Simulation summary

Formula	Space group	Case	Functional	Remark	Result
In-Ga-O in the amorphous phase (In:Ga at. ratio 1:2)	-	O atom (neighbours Ga at 1.88 Å (which has 4 O), Ga at 1.88 Å (5 O), In at 2.20 Å (5 O); 2.26 Å from the defect) at an O vacancy (charge +2; the missing O was bonded to 2 In and 2 Ga; nearest metals In at 2.0 Å, Ga at 2.3 Å, Ga at 2.4 Å, In at 2.5 Å and In at 3.5 Å)	LAK with a full core hole on r²SCAN geometries	such values missed their lab check; a learned potential made the glass	shift of the onset of the O K-edge absorption (relative to the same atom without the defect) -0.29 eV; shift of the centroid of the O K-edge absorption (relative to the same atom without the defect) 0.20 eV
In-Zn-O in the amorphous phase (In:Zn at. ratio 5:1)	-	In atom (neighbours O at 2.10, 2.16, 2.16, 2.21, 2.22 and 2.35 Å; nearest metal In at 2.95 Å; 2.31 Å from the defect) at an O vacancy (charge +2; the missing O was bonded to 4 In; nearest metals In at 2.3 Å, In at 2.7 Å, In at 2.7 Å, In at 2.9 Å and In at 3.5 Å)	LAK on r²SCAN geometries	such values missed their lab check, which had only other elements; a learned potential made the glass; includes a lasting rearrangement of the glass	quadrupole coupling C_Q of ¹¹⁵In 209 MHz; field-gradient asymmetry η 0.69
interstitial Cl in amorphous In-Ga-Zn oxide (In:Ga:Zn = 1:3:6)	-	-	HSE06 (relaxed in HSE06)	a learned potential made the glass; not checked against measurements; a lower hop is often missed; one hop doesn't show how mobile it is	standard deviation over sites of the lowest single-hop barrier (charge -1, Cl moves to another place) 0.28 eV
4H-SiC	-	pair made of gallium replacing silicon and boron replacing carbon, 4H polytype, charge -1, spin 1/2, on the hexagonal site of Si and the quasi-cubic site of C, about Cs symmetry, nucleus: Si with 3 C at 1.89 to 1.90 Å and 1 B at 1.91 Å, 1.91 Å from the atom with the most spin	r²SCAN on HSE06 geometries	-	net spin on the atom (in its Voronoi cell) 0.009 electrons
zinc-blende GaAs	F-43m	pair made of the hydrogen interstitial and oxygen replacing arsenic, q = +2, point group Cs	RPBE at r²SCAN's lattice	-	bond length O-H (at the defect, 64-site cell, one k-point) 0.979 Å
gaseous SiPh(OMe)3	-	name: trimethoxy(phenyl)silane	binary-encounter-Bethe (BEB) theory on G0W0 levels//ωB97X-D3(BJ)	not checked against measurements	electron energy at the peak of the ionization cross section 77 eV
c-BN	-	pair made of carbon replacing nitrogen and beryllium replacing boron, charge -1, spin 1/2, about C3v symmetry, nucleus: B with 4 N at 1.55 to 1.57 Å, 3.83 Å from the atom with the most spin, mean of 3 alike	HSE	in a test radical the isotropic part was over 25% off the all-electron value	isotropic ¹¹B hyperfine coupling a 3.27 MHz; axial ¹¹B hyperfine coupling b (A∥ = a + 2b) 0.99 MHz
rhombohedral Bi2Se3	R-3m	interstitial Mn, in the growth that favours it most, with chemical potentials relative to the elements of -1.26 eV for Mn	r²SCAN+rVV10 with HSE06 band edges	a lower state may be missing; the defect may not keep this charge in a larger cell; not checked against measurements	formation energy with Fermi level at valence band top (charge +4) -0.12 eV
IrH(PF3)4* → IrH(PF3)3* + PF3* on NH-precovered Ir(111) (5.6 NH/nm²)	-	periodic surface cell of 1.61 square nanometres	RPBE//rev-vdW-DF2	the layer has a lower arrangement that the search missed; the barrier may be too high, as the path starts above the reactants' lowest state; the layer rearranges into a higher form than its reference, and a lower one may exist; the search may have missed a lower arrangement of the layer; a lower path, on which other bonds change too, may exist; only an estimate, as no saddle converged; the reactant is unbound in this method, so this means little	activation barrier from the adsorbed reactant 1.98 eV
gaseous Hf(CH3O)2F2	-	-	ωB97X-D3(BJ)	-	dipole moment 3.43 D
aqueous Ge(OH)3-OGe(OH)3 + F⁻ reaction (Ge–O cleavage, GeO2 cluster model)	-	extra explicit waters: 2, etchant: 1 M, mechanism: associative	ωB97M-V/C-PCM//B3LYP-D4	this method missed its lab check	Gibbs energy of the reactant complex relative to the separated reactants (25 °C) -18.5 kJ/mol; Gibbs energy of the first transition state relative to the separated reactants (Ge-F forms, 25 °C) -9.9 kJ/mol; Gibbs energy of the intermediate relative to the separated reactants (adduct, 25 °C) -33.6 kJ/mol; Gibbs energy of the second transition state relative to the separated reactants (Ge-O breaks, 25 °C) 24.7 kJ/mol; Gibbs energy of the product complex relative to the separated reactants (25 °C) -31.6 kJ/mol
OH- and H-passivated Si(100)-2×1 (one of each per dimer, OH lining one side of the row and H the other)	-	In atom (bonded to 3 Cl, and to O of the surface) of intact adsorbed InCl3, adsorbate coverage of 0.85 per nm²	HSE06 ΔSCF on r²SCAN+rVV10 geometries	not checked against measurements; the surface is metastable, as it has a lower form; less sure, as electrons probably drifted into a level that the hole pulls down	core-level In 3d5/2 binding-energy shift (relative to In bonded to 3 Cl in gaseous InCl3) -2.81 eV
hydroxylated monoclinic ZrO2(-111) surface (4.5 bridging OH/nm²)	-	Ga atom (bonded to 3 C, and to O of the surface) of intact adsorbed GaMe3, adsorbate coverage of 0.75 per nm²	r²SCAN on r²SCAN+rVV10 geometries	a bond of the surface opens	Bader charge of Ga (ground state) 1.38 e; Bader charge of Ga (with the core hole, counting its charge) 1.67 e; adsorbate's gain of Bader electrons with the core hole (which overstates the charge transfer) 0.17
the reaction TiI4(g) + 6 SiH2Cl2(g) → TiSi2(s) + 4 SiHCl3(g) + 2 H2(g) + 4 HI(g)	-	-	RPBE//rev-vdW-DF2	this method missed its lab check, putting depositions too far uphill	electronic reaction energy 2.79 eV; reaction free energy with each gas at 1 bar (200 °C) 1.15 eV; reaction free energy with each gas at 1 bar (300 °C) 0.86 eV; reaction free energy with each gas at 1 bar (400 °C) 0.57 eV
Ga-Zn-O in the amorphous phase (Ga:Zn at. ratio 5:1)	-	Ga atom (bonded to 4 O; 3.26 Å from the defect) at an O vacancy (charge 0; the missing O was bonded to 3 Ga; nearest metals Ga at 1.4 Å, Ga at 1.6 Å, Ga at 2.6 Å, Ga at 3.3 Å and Ga at 3.3 Å)	r²SCAN	such values missed their lab check; a learned potential made the glass; includes a lasting rearrangement of the glass	quadrupole coupling C_Q of ⁷¹Ga 25.5 MHz; field-gradient asymmetry η 0.62
In-Zn-O in the amorphous phase (In:Zn at. ratio 1:1)	-	O atom (of a hydroxyl; neighbours Zn at 2.03 Å (which has 5 O), In at 2.27 Å (6 O), In at 2.36 Å (5 O); H at 0.984 Å; 0.98 Å from the defect) at interstitial H (charge +1; as a hydroxyl; nearest metals Zn at 2.5 Å, Zn at 2.6 Å, Zn at 2.6 Å, In at 2.6 Å and In at 2.8 Å)	HSE06 on r²SCAN geometries	such values missed their lab check; a learned potential made the glass	quadrupole coupling C_Q of ¹⁷O -5.05 MHz; field-gradient asymmetry η 0.38